DFT results

r²SCAN+rVV10 run on NH4BeF3 (ammonium trifluoroberyllate) (No. 14) finished: largest Pockels coefficient = 0.00 pm/V, largest n3r = 0.00 pm/V, largest n3r over the permittivity along the field = 0.00 pm/V
DFT (r2SCAN) run on Cu2CdSiTe2S2 (C2) finished: largest Pockels coefficient = 5.43 pm/V, largest n3r = 145 pm/V, largest n3r over the permittivity along the field = 12.6 pm/V
r²SCAN and r²SCAN+rVV10 run on Se2F (No. 1) finished: largest Pockels coefficient = 35.7 pm/V, largest n3r = 1004 pm/V, largest n3r over the permittivity along the field = 67.8 pm/V
r²SCAN and r²SCAN+rVV10 run on BaAsSe2 (No. 5) finished: largest Pockels coefficient = 2.83 pm/V, largest n3r = 45.7 pm/V, largest n3r over the permittivity along the field = 3.35 pm/V
r²SCAN and r²SCAN+rVV10 run on WMoS4 (No. 38) finished: largest Pockels coefficient = 0.39 pm/V, largest n3r = 19.9 pm/V, largest n3r over the permittivity along the field = 1.48 pm/V
r²SCAN and r²SCAN+rVV10 run on CHKN2 (potassium hydrogen cyanamide) (No. 19) finished: largest Pockels coefficient = 0.34 pm/V, largest n3r = 1.39 pm/V, largest n3r over the permittivity along the field = 0.25 pm/V
r²SCAN and r²SCAN+rVV10 run on TeSe2 (No. 5) finished: largest Pockels coefficient = 19.7 pm/V, largest n3r = 940 pm/V, largest n3r over the permittivity along the field = 48.1 pm/V
DFT (r2SCAN) run on CuBSeS (No. 9) finished: largest Pockels coefficient = 1.01 pm/V, largest n3r = 23.3 pm/V, largest n3r over the permittivity along the field = 2.46 pm/V
DFT (r2SCAN) run on LT-TiPtGe finished: largest Pockels coefficient = 0.55 pm/V, largest n3r = 40.4 pm/V, largest n3r over the permittivity along the field = 1.80 pm/V, refractive index = 4.177
DFT (r2SCAN) run on Nd3GaO6 (No. 36) finished: largest Pockels coefficient = 2.00 pm/V, largest n3r = 16.4 pm/V, largest n3r over the permittivity along the field = 1.19 pm/V
r²SCAN and r²SCAN+rVV10 run on gamma-selenium dioxide finished: largest Pockels coefficient = 11.4 pm/V, largest n3r = 88.4 pm/V, largest n3r over the permittivity along the field = 9.62 pm/V
DFT (r2SCAN) run on CaBi2PdO6 (R3) finished: largest Pockels coefficient = 18.6 pm/V, largest n3r = 328 pm/V, largest n3r over the permittivity along the field = 8.57 pm/V